{"compound": "NiGe on GaN(10-10)", "method": "r2SCAN with HSE06 band edges", "remark": "this method failed its lab check", "electron barrier [eV]": 1.05, "hole barrier [eV]": 2.10}
{"compound": "hexagonal SrAg5 (10-10)/hcp Tl (10-10) junction", "method": "r2SCAN+rVV10", "work of separation [J/m²]": 1.26, "shortest distance across [Å]": 2.89, "contact potential [eV]": 0.68}